Calculated properties

Ge(110), with one H on each top Ge atom, etch step (*Ge)(*GeH)2GeI + HI(g) → (*GeH)2GeI2 + *GeH (HI breaking the Ge-Ge back bond), 1.36 nm² cell
functional: transition-state theory on rev-vdW-DF2//r²SCAN+rVV10
remark: r2SCAN+rVV10 missed its lab check on barriers; other bonds change too
log10 of the reaction rate per free site in s⁻¹ from the gas phase at 1 Torr and 25 °C: -21.0
log10 of the reaction rate per free site in s⁻¹ from the gas phase at 1 Torr and 250 °C: -10.6
log10 of the reaction rate per free site in s⁻¹ from the gas phase at 1 Torr and 600 °C: -4.8
log10 of the rate constant in s⁻¹ for reaction from the adsorbed state at 25 °C: -15.0
log10 of the rate constant in s⁻¹ for reaction from the adsorbed state at 250 °C: -3.3

α-cristobalite SiO2(101) slab with 4.9 single Si–OH groups per square nanometer of surface, reaction O-WF5* + glycol → O-WF4(OCH2CH2OH)* + HF (co-reactant's ligand exchange; following O-H* + WF6 → O-WF5* + HF; the grafted W is bonded to one O of the surface), 1.63 nm² cell
functional: transition-state theory on HSE06-D3(BJ)//r²SCAN+rVV10
remark: r2SCAN+rVV10 missed its lab check on barriers
log10 of the reaction rate per free site (s⁻¹) from the gas phase at 1 Torr and 200 °C: -0.8
log10 of the reaction rate per free site (s⁻¹) from the gas phase at 1 Torr and 300 °C: -1.1
log10 of the reaction rate per free site (s⁻¹) from the gas phase at 1 Torr and 400 °C: -1.2
log10 of the rate constant (s⁻¹) for reaction from the adsorbed state at 100 °C: -1.5
log10 of the rate constant (s⁻¹) for reaction from the adsorbed state at 200 °C: 1.0
log10 of the rate constant (s⁻¹) for reaction from the adsorbed state at 300 °C: 2.6

Si(100)-(2×1), with one Cl on each dimer atom, etch step Cl2(g) → Cl (on a further Si) + Cl (on a further Si and its neighbour Si), with the surface's Si-Si parted (the first reaction of Cl2 near the C-Si dimer bond of (*Si)2(*SiCl)CCl; C in place of the reacting Si atom), 1.18 nm² cell
functional: transition-state theory on HSE06-D3(BJ)//r²SCAN+rVV10
remark: r2SCAN+rVV10 missed its lab check on barriers; a higher saddle may lie on the way; a lower path may exist; another bond may react more easily
log10 of the reaction rate per free site in s⁻¹ from the gas phase at 1 Torr and 25 °C: -7.9
log10 of the reaction rate per free site in s⁻¹ from the gas phase at 1 Torr and 250 °C: -3.6
log10 of the reaction rate per free site in s⁻¹ from the gas phase at 1 Torr and 600 °C: -1.1
log10 of the rate constant in s⁻¹ for reaction from the adsorbed state at 25 °C: -1.2
log10 of the rate constant in s⁻¹ for reaction from the adsorbed state at 250 °C: 4.2